Computed values

ordered AlP<sub>0.5</sub>As<sub>0.5</sub> (space group R3m, #160) was studied in PBE+D4, where its mean electron effective mass equals 0.33 electron masses. Cs2NbO6Ta (space group P4/mmm, No. 123) was studied in DFT (r2SCAN), where its mean electron effective mass equals 0.43 electron masses. ScSbSe3 (space group R3m) was studied in DFT (PBEsol) (remark: doubtful), where its mean electron effective mass equals 0.43 electron masses. Within vdW-DF, AgLiTa<sub>2</sub>O<sub>6</sub> (space group Cmmm, #65) (at 6 GPa) is found to have a mean electron effective mass of 0.43 electron masses. Within vdW-DF-C09, HfF<sub>2</sub>I<sub>2</sub> (space group Cmmm, #65) (at 0.5 GPa) is found to have a mean electron effective mass of 1.08 electron masses. Within DFT (PBE), GaAlO<sub>3</sub> (space group Cm, #8) (+1.6% (001) biaxial strain) is found to have a mean electron effective mass of 0.30 electron masses. Sr<sub>3</sub>CdNb<sub>2</sub>O<sub>9</sub> (space group P-3m1, #164) was studied in r2SCAN+rVV10, where its mean electron effective mass equals 0.94 electron masses. ordered Sn<sub>0.2</sub>Ge<sub>0.1</sub>Si<sub>0.7</sub> (space group Cm, #8) (+2% biaxial strain in (010), no Poisson relaxation) was studied in DFT (PBE) (remark: doubtful: the gap is so narrow that the bands may be inverted), where its mean electron effective mass equals 0.27 electron masses. HfZr3S8 (space group C222) was studied in DFT (PBE), where its mean electron effective mass equals 0.21 electron masses. Within DFT (PBE), BiSeCl (space group Pnma, #62) (applied [010]–[001] shear of +3.38%) is found to have a mean electron effective mass of 0.33 electron masses. Within PW91, Y<sub>3</sub>Sc<sub>2</sub>InN<sub>6</sub> (space group P2/m, #10) (+1.5% axial strain along [100] at fixed cross-section) is found to have a mean electron effective mass of 0.27 electron masses. 4H-SiC (-1.6% (0001) biaxial strain) was studied in DFT (PBE), where its mean electron effective mass equals 0.35 electron masses. When unstrained SiC (4H, P63mc) is measured, the electron mass is 0.36 m_e (300 K). Within DFT (PBE), Cd6S3SeTe2 (space group P3m1) (+4.5% biaxial strain in the (0001) plane) (remark: doubtful: the gap is so narrow that the bands may be inverted) is found to have a mean electron effective mass of 0.06 electron masses. Within DFT (PBEsol), MgCdZn2O4 (space group Pm) is found to have a mean electron effective mass of 0.16 electron masses. Within DFT (PBEsol), Cd<sub>2</sub>Sn<sub>2</sub>GeO<sub>8</sub> (space group C2/m, #12) is found to have a mean electron effective mass of 0.19 electron masses. Within DFT (PBEsol), Cd3BeS2Se2 (space group Cmm2) is found to have a mean electron effective mass of 0.14 electron masses.